Calculated properties

NiSi thermal ALD (Ni(CH₂CHCH₂)₂ pulse, then SiH₃N(CH₃)₂ pulse) on the Ni/Si-terminated (010) face of NiSi, axes b < a < c, doses: 10 Pa for 2 s then 100 Pa for 10 s, with 5 s purges; a mean-field microkinetic model on r2SCAN+rVV10//rev-vdW-DF2 (worse than guessing on published processes) (remark: this model missed its lab check; growth from the precursor alone may be false; the precursor already loosens a ligand as it lands; the model has no sink for the precursor's carbon, so any that stays limits growth; saturation is unsure, as dense layers rebuild the surface; self-limited growth, off the film's composition, with solid C favoured); net Ni gain per ALD cycle at a substrate temperature of 200 °C 0.49 atoms/nm²; net Si gain per ALD cycle at a substrate temperature of 200 °C 0.99 atoms/nm²
Ni(Me-amd)2 + O₂ thermal ALD process for Ni on Ni(111), doses: 10 Pa for 2 s then 100 Pa for 10 s, with 5 s purges, Me-amd: N,N'-dimethylacetamidinate; a mean-field microkinetic model on optB88-vdW//rev-vdW-DF2 (worse than guessing on published processes) (remark: this model missed its lab check; the growth of metal is probably false, as such processes give oxides; the model has no sink for the precursor's carbon, so any that stays limits growth; saturation is unsure, as dense layers rebuild the surface; self-limited growth); net Ni gain per ALD cycle at a substrate temperature of 200 °C 2.1 atoms/nm²; net Ni gain per ALD cycle at a substrate temperature of 300 °C 2.7 atoms/nm²; net Ni gain per ALD cycle at a substrate temperature of 400 °C 4.6 atoms/nm²
thermal ALD of Ni2Si on Ni-terminated δ-Ni2Si(100) (axes b < a < c) from NiCp(NO), then SiH2I2, doses: 10 Pa for 2 s then 100 Pa for 10 s, with 5 s purges; a mean-field microkinetic model on r2SCAN+rVV10//rev-vdW-DF2 (worse than guessing on published processes) (remark: this model missed its lab check; the precursor already loosens a ligand as it lands; the model has no sink for the precursor's carbon, so any that stays limits growth; some by-products' volatility is assumed; saturation is unsure, as dense layers rebuild the surface; self-limited growth, off the film's composition); net Ni gain per ALD cycle at a substrate temperature of 200 °C 6.5 atoms/nm²; net Si gain per ALD cycle at a substrate temperature of 200 °C 13 atoms/nm²